Simulation summary

With r2SCAN meta-GGA, we obtain for V2CO (R-3m) (at 1.5 GPa) an electronic density of states at the Fermi level N(EF) of 0.477 states/eV per atom and a mean carrier speed at the Fermi energy of 4.402 10⁵ m/s. In experiments on unstrained LaAlO3 (pseudo-cubic perovskite, R-3c), a = 3.79 Å (single crystal, pseudo-cubic lattice parameter). In experiments on unstrained LaAlO3 (pseudocubic perovskite, R-3c), the density is 6.51 g/cm³ (single crystal, 298 K). With DFT (PBE), we obtain for rhombohedral lanthanum aluminate (+0.8% biaxial strain in the (0001) plane) a lattice parameter a of 5.454 Å, a c-axis length of 13.14 Å, a ρ of 6.295 g/cm³, an average distance from each atom to its closest neighbor of 2.045 Å, a shortest bond length from O to its first coordination sphere of 1.931 Å and a longest O bond length in the first coordination shell of 1.931 Å. With SevenNet-l3i5 (machine-learned potential), we obtain for ZrNbN2 (#187) (+3% biaxial strain in the (0001) plane, other dimensions held) (remark: without LO-TO splitting) a maximum zone-center phonon frequency (no LO-TO splitting) of 658 cm⁻¹. Calculations on ordered Sn0.5Si0.5O2 (#5) (-3% biaxial strain in the (001) plane) with MACE-MPA-0 (machine-learned potential) yield an E(ε) − E(0) of 5.598 meV per atom and an average in-plane stress (tensile positive) of -1.584 GPa. Calculations on Pb4S2SeTe (#65) (+1% uniaxial strain along [010]) with PET-OMat-S (machine-learned potential) yield an E(ε) − E(0) of 0.926 meV per atom and a tension-positive uniaxial stress of 0.990 GPa. With r2SCAN meta-GGA, we obtain for Zr2Mo2C3Si (#186) a V/N of 12.9 Å³ per atom. With r2SCAN meta-GGA, we obtain for lutetium nickel borocarbide (#139) a D(E) averaged from about 0.2 eV below to about 0.2 eV above EF of 0.473 states/eV per atom. In the lab, BiCrO3 (C2/c) shows a saturation moment per atom of 0.01 μB (in a saturating field, approximate weak net moment of antiferromagnet, below 120 K). With r2SCAN meta-GGA, we obtain for BiCrO3 (Pnma) a net magnetic moment μ of 0.00 μB per atom.